* Pt(CH$_{2}$CHCH$_{2}$)$_{2}$ + HCl → Pt(CH$_{2}$CHCH$_{2}$)Cl + CH$_{3}$CHCH$_{2}$ protolysis transition state in the gas phase, on the S = 0 spin surface: ωB97X-D3(BJ) d(H–C) of the forming bond 1.34 Å, Mayer bond order of the developing hydrogen–carbon bond 0.47
* Be-doped tetragonal (P42/nmc) ZrO$_{2}$ with Be on 3.12% of cation sites and compensating vacancies on 1.56% of O sites, in-plane cell vectors of the polar phase's (001) plane scaled by +2% biaxial strain, own orientation of lowest energy, one special quasi-random Zr$_{31}$BeO$_{63}$ cell: r2SCAN+rVV10 (remark: the tetragonal cell is distorted, and is tetragonal only on average) density 5.679 g/cc, effective infrared-active mode frequency 264 cm⁻¹
* gas-phase electron-impact reaction e + Mg(O$_{2}$CH) → Mg + O$_{2}$CH⁺ + 2e with rearrangement of the cation: PBE0-D3(BJ)//ωB97X-D3(BJ) (remark: not checked against measurements) thermodynamic threshold (T = 0 K) 11.28 eV
* isolated neutral Cr–Co atom pair, lowest electronic state found, classical scattering, repulsive part of the potential, Co projectile on a stationary Cr target, lab-frame energy: scalar-relativistic r2SCAN (remark: not checked against measurements) nuclear stopping cross section at 213 eV 308 eV Å², nuclear stopping cross section at 640 eV 584 eV Å², nuclear stopping cross section at 2133 eV 1070 eV Å², nuclear stopping cross section at 6400 eV 1690 eV Å²
* isolated neutral Zn–Sn atom pair, head-on impact, CM-frame energies, lowest electronic state obtained: scalar-relativistic r2SCAN (remark: not checked against measurements) closest-approach distance at 1 eV 2.004 Å, closest-approach distance at 3 eV 1.856 Å, closest-approach distance at 10 eV 1.622 Å, closest-approach distance at 30 eV 1.377 Å, closest-approach distance at 100 eV 1.111 Å, closest-approach distance at 300 eV 0.877 Å
* gas-phase dissociative electron attachment e⁻ + nPrNH2 → nPr + NH2⁻, parent molecule: propylamine: ωB97M-V//ωB97X-D3(BJ) (remark: not checked against measurements) thermodynamic threshold (T = 0 K) 2.94 eV
* (0001) surface of β-Si$_{3}$N$_{4}$ terminated by NH$_{2}$ (6.0 nm⁻²) and NH (6.0 nm⁻²), etch step (*N)2(*NH)Hf(NH2) + HF(g) + H2O(g) → (*N)2(*NH)HfF + H2O(g) + NH3(g) (HF replacing NH2, with H2O as the proton's relay; Hf in place of the reacting Si atom; the site also has a dative bond to *NH), cell area 1.50 nm²: rev-vdW-DF2//r2SCAN+rVV10 (remark: not checked against measurements) E(separated products) − E(separated reactants) -1.34 eV, reaction energy before product desorption (relative to isolated reactants) -2.20 eV, E$_{des}$ (both gaseous products together) 0.85 eV
* Pca2₁ ZrO$_{2}$ with 12.5% Ga on cation sites and 6.25% F on anion sites, stress-free, single Zr$_{28}$Ga$_{4}$O$_{60}$F$_{4}$ special quasirandom structure, collective polarization reversal through the Pbcm intermediate with oxygen crossing the cation planes: r2SCAN+rVV10 mean anion–cation relative displacement 0.843 Å, effective anion charge averaged over the switching path -1.90 e
* GaN(0001), with OH on three in four of the top Ga atoms and H2O on the rest, reaction O-H* + Hf(NMe2)4 → O-Hf(NMe2)3* + HNMe2 (first ligand exchange), 1.05 nm² cell: HSE06-D3(BJ)//r2SCAN+rVV10 (remark: not checked against measurements; includes a rearrangement after desorption; other bonds change too; the polar slab has an unscreened field) desorption energy of the gas-phase product -0.73 eV
* InGaZnO$_{4}$ (amorphous, low density, 5.53 g/cm³), O atom (neighbours Ga at 1.88 Å (which has 4 O), Zn at 2.02 Å (4 O), Zn at 2.04 Å (4 O), In at 2.23 Å (3 O); 4.66 Å from the defect) at an O vacancy holding one H (charge 0; as H on metal; the missing O was bonded to 3 In and 1 Ga; nearest metals Ga at 1.9 Å, In at 2.6 Å, In at 2.6 Å, In at 3.2 Å and Ga at 3.2 Å): HSE06 on r2SCAN geometries (remark: a learned potential made the glass; this form is never the stable one in HSE06) s-orbital spin population in the atom's PAW sphere 0.006 electrons, α minus β p-electron population in the atom's PAW sphere 0.068 electrons
* orthorhombic Sr-In-Pb compound Sr$_{3}$In$_{4}$Pb [Cmcm, #63], r²SCAN geometry, a < b < c setting: HSE06 specific Sharvin conductance, (001) plane 0.0619 ×10¹⁵ S/m², specific Sharvin conductance, (100) plane 0.125 ×10¹⁵ S/m², specific Sharvin conductance, (010) plane 0.0869 ×10¹⁵ S/m², specific Sharvin conductance, (110) plane 0.120 ×10¹⁵ S/m², specific Sharvin conductance, (101) plane 0.121 ×10¹⁵ S/m², specific Sharvin conductance, (011) plane 0.0812 ×10¹⁵ S/m²
* sublimation Al2(NHtBu)2(NMe2)4(s) → Al2(NHtBu)2(NMe2)4(g), molecular crystal, space group P21/c, Z = 2 in the primitive cell: rev-vdW-DF2 (remark: this method missed its lab check on differences between like compounds; this functional's sublimation energies depend on the pseudopotentials) vibrationless sublimation energy Δ$_{sub}$E at 0 K 135.4 kJ mol⁻¹, heat of sublimation at 298 K (approximated as static energy − 2RT) 130.5 kJ mol⁻¹, cohesive energy of the crystal relative to unrelaxed molecules 136.8 kJ mol⁻¹, ΔE$_{relax}$ (isolated molecule, crystal geometry → optimized geometry) -1.4 kJ mol⁻¹